Calculated properties

According to RPBE//r²SCAN+rVV10, the ligand transfer F* + TaCl5 → Cl* + TaFCl4, which hands Cl to a top La atom (originally bonded to 9 F) on (0001) LaF3 (1.33 nm² surface cell) (remark: not checked against measurements; other bonds change too) has an adsorption energy before reaction (negative if bound) of -0.18 eV, a reaction energy (from the separated reactants to the separated products) of -0.25 eV, a reaction energy (from the separated reactants to the adsorbed products, before desorption) of -0.52 eV and a desorption energy of the gaseous product of 0.27 eV. According to r²SCAN+rVV10, the reaction Zn-O + HCl → Zn-Cl + H-O of one molecule with one Zn-O bond in ZnSnO3 (amorphous) (at one 2 Å bond picked for a low transition state and for a low product, with the attacked Zn bonded to 4 O, and the leaving O to 1 Zn and 2 Sn at angles of 102° and 117° to the bond) (remark: a learned potential made the glass; other bonds change too; the molecule falls apart with no barrier; includes a lasting rearrangement of the glass) has a zero-point correction to the reaction energy (from the free gas and the empty glass) of 0.17 eV.